CdNiP2O7 (C2) by r2SCAN+U, with HSE06's ε∞ → largest longitudinal piezoelectric voltage coefficient 82.7 mV m/N, largest coupling of a longitudinal thickness vibration 1.4 %, largest coupling of a shear thickness vibration 13.6 %, largest harvesting figure e31,f²/ε 16.2 GPa
Li2CoGeO4 (Pc) by r2SCAN+U, with HSE06's ε∞ → largest longitudinal piezoelectric voltage coefficient 131.0 mV m/N, largest coupling of a longitudinal thickness vibration 8.9 %, largest coupling of a shear thickness vibration 10.7 %, largest harvesting figure e31,f²/ε 8.0 GPa
Li2 Mn1 O4 Sn1 (Pc) by r2SCAN, with HSE06's ε∞ → largest longitudinal piezoelectric voltage coefficient 214.8 mV m/N, largest coupling of a longitudinal thickness vibration 18.8 %, largest coupling of a shear thickness vibration 24.1 %, largest harvesting figure e31,f²/ε 18.5 GPa
B4 Mg1 Ni3 O10 (P1) by r2SCAN+U, with HSE06's ε∞ → largest longitudinal piezoelectric voltage coefficient 15.4 mV m/N, largest coupling of a longitudinal thickness vibration 0.2 %, largest coupling of a shear thickness vibration 0.2 %, largest harvesting figure e31,f²/ε 0.5 GPa